Calculated properties

ZnCdO2 [Pmn2_1] / r²SCAN / conduction-band polaron mass 0.12 mₑ
Sr2Bi2O2S3 [C2/m], F on S's site, site 4i at 0.37 0 0.29, in the growth that favours it most / r2SCAN with HSE06 band edges (remark: further charges may be stable) / ΔE_f(q = +1) with the Fermi energy at the VBM 0.18 eV
W2B (101)/Si2N2O (100) / r2SCAN+rVV10 (remark: this method failed a lab check: work of separation) / separation work 2.77 J m⁻²
La4Mg3Co [P4/mmm] / r²SCAN / V_zz at the Co nucleus -1.21 ×10²¹ V/m² / EFG asymmetry parameter η at the Co site 0.00 / magnitude of e²qQ/h at the Co site 12.2 MHz / highest NQR transition frequency for Co 2.62 MHz
Mg4Bi2O9 [P-3c1], Ni incorporated on the Mg sublattice (Ni_Mg), site 4d at 1/3 2/3 0.02 / r2SCAN with HSE06 band edges / zero-phonon line for hole capture in charge state +1 1.44 eV
SnMn4O8 [C2/m] / r²SCAN / θ_CW -296 K
botallackite (Cu2O3H3Cl), at 300 K / r2SCAN+rVV10 / intragranular κ_lat along the a axis (grain size 100 nm) 1.4 W/mK / intragranular κ_lat along the b axis (grain size 100 nm) 6.5 W/mK / c-axis lattice thermal conductivity of a single 100 nm grain 3.3 W/mK
V2GdO4 [C2] / r2SCAN+U shifted to the HSE06 gap / α_dir(589 nm) 16 per μm
Pt3RhSb4 [P2/m] / r²SCAN / V_zz at the Rh nucleus -1.44 ×10²¹ V/m²
IrMnO4 [P2_1/c] / r2SCAN+U / Fermi-level density of states g(E_F) in the presence of SOC 0.10 per eV per atom
HfTaMn2Ir2Al2 [P-4m2] / r²SCAN / highest NQR transition frequency for Ta 19.3 MHz
Sc5ZrC4 [C2/m] / r²SCAN / minimum scandium–carbon bond distance d_min 2.24 Å / minimum zirconium–carbon bond distance d_min 2.37 Å